Calculated properties

* the aqueous equilibrium [Bi(OH)(H2O)5]²⁺ ⇌ [Bi(OH)2(H2O)4]⁺ + H⁺: ωB97M-V/C-PCM//B3LYP-D4 with no outer waters and a literature proton hydration energy (remark: the same calculation in ωB97M-V/SMD missed its lab check) pK_a at 25 °C -5.5
* Ni5Al3 [Cmmm], 0.2 at.% Al excess, a < b: RPBE + dilute-defect thermodynamics (remark: the same calculation in r2SCAN missed its lab check on diffusion in compounds; a lower path may exist) effective activation energy for diffusion along b via the Al antisite-vacancy pair at 300 °C (formation + migration) 2.71 eV, Q_2V,eff (∥ b, 300 °C), E_f,2V + E_m,2V 3.54 eV, apparent activation energy for b-axis diffusion at 300 °C, Al interstitial mechanism, formation plus migration 4.68 eV
* alpha-Al3Y: HSE (remark: not checked against measurements) Fermi surface area (both spin channels included) 17.1 Å⁻², average Fermi velocity 7.86 ×10⁵ m/s, DOS at E_F 0.291 states/(eV atom)
* TaN/o-ZrO2/TaN stack in short circuit ((001)-oriented Pca2_1 film, Ta-terminated (111) electrodes), NaCl-type TaN strained onto a film of 8 cation planes, sharp-interface monodomain model, polarization relative to the cubic CaF₂-type structure: TASK on r²SCAN+rVV10 geometries (remark: the same calculation in HSE06 missed its lab check; an electrode reconstructed) electron barrier Φ_e at the interface with negative bound polarization charge 1.11 eV, electron Schottky barrier height with polarization pointing toward the interface 1.77 eV, φ_Bp at the interface where P points from the electrode into the film 4.02 eV, hole injection barrier at the electrode to which the polarization points 3.37 eV
* Ag(100) slab, initially bare, with Br surface coverage of 0.8 atoms per square nanometre, removal of one surface atom as Ag(g), lateral cell area of 1.33 nm²: RPBE//r²SCAN+rVV10 (remark: not checked against measurements; an upper bound) lowest removal energy found among the sites, with any ligands supplied by the surface 2.24 eV
* wurtzite GaN doped with 25% Sc on the cation sites, (0001) film, ε_xx = ε_yy = -3%, single SQS cell (Ga36Sc12N48), single ferroelectric domain: DFT-LDA (remark: not checked against measurements) piezoelectric modulus e33 0.75 C/m2, piezoelectric modulus e31 -0.69 C/m2, piezoelectric modulus e15 -0.48 C/m2, e31,f piezoelectric coefficient of a substrate-clamped film -0.99 C/m2
* amorphous Si3N4 surface with 4.3 NH2 nm⁻² and 4.3 NH nm⁻², reaction NH2* + BuSH → SBu* + NH3 (BuSH = butanethiol), lateral cell area: 1.16 nm²: r²SCAN+rVV10 (remark: this method missed its lab check on barriers; its edge-sharing tetrahedra may be unusually reactive; one patch of a glass that a learned potential made; the slab has a lower form) transition-state energy relative to the adsorbed state 1.05 eV, transition-state energy relative to the separated reactants 0.28 eV
* pseudomorphically strained W thin film on an adsorbate-free TiN(100) substrate: GGA-PBEsol (remark: the same calculation in r2SCAN+rVV10 missed its lab check on wetting) formation energy per atom of monolayer 1 relative to the unstrained bulk metal (negative = wetting) 2.07 eV, layer-resolved formation energy per atom, ML 2, relative to unstrained bulk metal -0.08 eV, layer-resolved formation energy per atom, ML 3, relative to unstrained bulk metal 0.33 eV, Δγ = (E_ML/sub − E_sub − N E_bulk)/A 3.72 J/m^2, energy released per atom on forming the first monolayer from free gas-phase atoms (positive if exothermic) 7.07 eV